Calculated properties

rhombohedral YSe in #160
functional: r²SCAN
bulk resistivity at room temperature: 59.9 micro-ohm cm

monoclinic K3NaAu2P2 in #11
functional: r²SCAN+rVV10
density: 4.81 g/cm³
energy relative to competing phases: 17 meV/atom
cohesion energy: 2.88 eV atom⁻¹

tetragonal SrSn4Te5 in #139, temperature: 300
functional: PET-OMAD, anharmonic (SCPH), static frequency at 300 K (on a structure that the potential relaxed and DFT didn't)
lowest static optical phonon frequency at Γ (SCPH, ML potential, 300 K): 22 cm^-1

trigonal Ba2Mg3MnSb4 in #156
functional: r²SCAN+rVV10
density: 4.67 g/cm³
energy relative to competing phases: 27 meV/atom
cohesion energy: 3.33 eV atom⁻¹

SbBr2Cl in Cc
functional: PBE+D3
calculated minimum vertical gap between the valence and conduction bands: 2.05 eV

Li5Al3Si2P2 in P42/nmc
functional: HSE
calculated energy band gap: 0.95 eV

Nb5B8Cl2 in P-3m1
functional: r²SCAN+rVV10
calculated energy band gap: 0.00 eV

orthorhombic YIrH4 in #63
functional: GGA-PBEsol
enthalpy of formation: -0.52 eV atom⁻¹